Calculated properties

* 4L WS2 (AbA/BcB/AbA/BcB), stacking order: bottom → top, anions: uppercase: optB86b-vdW (remark: not checked against measurements; this method probably binds layers somewhat too strongly) interlayer binding energy (per interface) 25.05 meV/Å²
* antiparallel bilayer MgI2 sliding from AbC AcB to AbC BaC stacking, stacking order: bottom → top, anions: uppercase: DFT (LDA) (remark: not checked against measurements; the LDA lacks long-range dispersion) interlayer binding energy 7.27 meV/Å²
* 5L MoSe2 stack with AbA BcB CaC BcB AbA stacking, stacking order: bottom → top, anions: uppercase: rev-vdW-DF2 (remark: not checked against measurements; sensitive to the choice of valence shells) interlayer binding energy (per interface) 22.61 meV/Å²
* antiparallel bilayer of GaSe-type AlSe sliding from AbbA BaaB to AbbA CbbC stacking, stacking order: bottom → top, anions: uppercase: DFT (LDA) (remark: not checked against measurements; the LDA lacks long-range dispersion) interlayer binding energy (in AbbA BaaB stacking) 8.23 meV/Å²
* an antiparallel bilayer of GaSe-type AlSe on PtSe2 sliding from AbC AccA to AbC BaaB stacking, sites lettered from the bottom, anions in capitals, strained to a common lattice: DFT (LDA) (remark: not checked against measurements; the LDA lacks long-range dispersion) interlayer binding energy (in AbC BaaB stacking) 10.73 meV/Å²
* stack of α-In2Se3 (fourfold side up), α-In2Se3 (fourfold side down) and α-In2Se3 (fourfold side down) (bottom to top) in AcBbA CaAbC BcCaB stacking, stacking order: bottom → top, anions: uppercase: r2SCAN+rVV10 (remark: not checked against measurements; rough, as the gap is nearly or fully closed) interlayer binding energy (per interface) 15.49 meV/Å², electrostatic potential step (vacuum above minus below) -848.9 mV, out-of-plane 2D polarization (positive upward) -7.516 pC/m
* 4-layer GaS with AbbA BccB CbbC BaaB stacking, stacking order: bottom → top, anions: uppercase: optB86b-vdW (remark: not checked against measurements; this method probably binds layers somewhat too strongly) interlayer binding energy (per interface) 19.22 meV/Å²
* 6-layer stack of InSe in AbbA BccB AbbA BccB AbbA BccB stacking, stacking order: bottom → top, anions: uppercase: rev-vdW-DF2 (remark: not checked against measurements; sensitive to the choice of valence shells) interlayer binding energy (per interface) 15.87 meV/Å²